r²SCAN run on RbLi2AcSb2 (space group C2/m) finished: atomic volume = 32.3 Å3/atom
rVV10 run on LiS2Sn (space group R-3m) finished: D(E) averaged from about 0.2 eV below to about 0.2 eV above EF = 0.363 states/eV per atom, average Fermi velocity = 4.943 10⁵ m/s
r²SCAN run on Hf3OZr (space group Pm-3m) finished: formation energy from the elements = -1.11 eV/atom
HSEsol run on Co2RuW (space group P4/mmm) finished: D(E) averaged from about 0.4 eV below to about 0.4 eV above EF = 0.312 states/eV per atom
MS-B86bl run on F4MgO4V3 (space group Pm), v_O^{0} center (site 3 of 4), 24-atom cell finished: calculated max. energy gap near EF = 0.266 eV, calculated occupied-unoccupied gap = 0.266 eV
r²SCAN run on CoInNiSb (space group Pmma), Co_Sb^{0} center, 32-atom cell finished: D(E) averaged from about 0.4 eV below to about 0.4 eV above EF = 0.581 states/eV per atom, spin polarization near EF = -21.76 %, total spin moment per cell = 11.87 μ_B, maximum spin magnetic moment on a single atom = 2.246 μ_B
LDA run on H2HfSe (space group R3m) finished: calculated max. energy gap near EF = 0.272 eV, calculated occupied-unoccupied gap = 0.272 eV
r²SCAN run on Cs2AgAs (space group Cmcm) finished: orientationally averaged effective hole mass (harmonic average) = 1.231 m0, polycrystalline shear modulus in the Voigt-Reuss-Hill approximation = 6.69 GPa, VRH Young's modulus = 17.88 GPa, isotropic Poisson ratio (VRH) = 0.337, polycrystalline longitudinal sound velocity = 2.325 km s⁻¹, S-wave velocity of the polycrystalline material = 1.154 km s⁻¹
PBEsol run on AgNiPt4Rh3 (space group Fmm2) finished: D(E) averaged from about 0.4 eV below to about 0.4 eV above EF = 1.524 states/eV per atom, spin polarization near EF = -10.36 %, maximum spin magnetic moment on a single atom = 0.718 μ_B, mixing enthalpy with respect to Fmm2 AgRh3Pt5 and Fmm2 AgRh3Ni5 = -6.364 meV atom⁻¹
PBEsol+DMFT run on Al3Co2Zn(101) surface (space group P4/mmm), 10.9 Å film finished: calculated bandgap = 0.00 eV
PBEsol run on Ag2Co3Cu3 (space group Cm), Co_Ag^{0} center (site 2 of 2), 24-atom cell finished: average displacement of first-nearest-neighbor atoms away from the defect site = -0.080 Å, maximum atomic displacement in the host lattice = 0.185 Å
LDA run on ordered GeSb2S1.5Te2.5 (space group Cm), Br_S center (site 1 of 3), 1 in 9 (remark: doubtful: it includes the strain energy of another functional's geometry) finished: substitution energy E_sub = 0.29 eV
PBEsol run on Ag8Ge, (100) film, about 9 Å thick, with Li for the outermost Ag finished: calculated bandgap = 0.00 eV
HSE12s run on Li2NbSe4V(11-20) surface (space group P-6m2), 8.6 Å film (remark: doubtful) finished: maximum spin magnetic moment on a single atom = 1.937 μ_B
PBEsol0 run on As4BGa7Sb4 (space group Amm2) finished: calculated max. energy gap near EF = 1.318 eV, calculated occupied-unoccupied gap = 1.318 eV
r²SCAN-L run on MoPd2 (space group Cmcm) finished: D(E) averaged from about 0.2 eV below to about 0.2 eV above EF = 0.572 states/eV per atom
HSE06 run on MnCoSi2 (space group C2/m) finished: B0 = 262 GPa
r²SCAN run on ordered Ga0.5Al0.5As0.25Sb0.75 (space group P1) finished: calculated max. energy gap near EF = 0.728 eV, calculated occupied-unoccupied gap = 0.728 eV
LDA run on rocksalt AgBr(110) surface (space group Fm-3m), 14.0 Å film (remark: doubtful: it includes the strain energy of another functional's geometry) finished: surface energy σ = 0.48 J m-2
HSE06 run on AuSb2Sn (space group I-42d), V_Sb^{0} center, 32-atom cell, from the pure elements (remark: doubtful: it includes the strain energy of another functional's geometry) finished: formation energy = 1.95 eV
LDA run on BaMgNSrZn (space group Pmmm) (remark: doubtful: it includes the strain energy of another functional's geometry) finished: formation energy from the elements = -0.42 eV/atom
rev-vdW-DF2 run on ordered Sb2S1.5Se1.5 (space group Pmc2_1), sheet, 2 layers (remark: doubtful) finished: electron affinity (EA) = 4.64 eV
PBEsol run on O6Sr3Ti2(101) surface (space group I4/mmm), 3.8 Å film finished: E_vac − EF = 2.64 eV
PBEsol run on Fe2RuIr8 (space group C2/m) (remark: not the ground state) finished: average distance from Fe to its 12 nearest neighbors = 2.663 Å, average distance from Ru to its 12 nearest neighbors = 2.682 Å